First-principles data

Within DFT (r2SCAN), B5CSi (space group C2/m) is found to have a K0 of 207 GPa.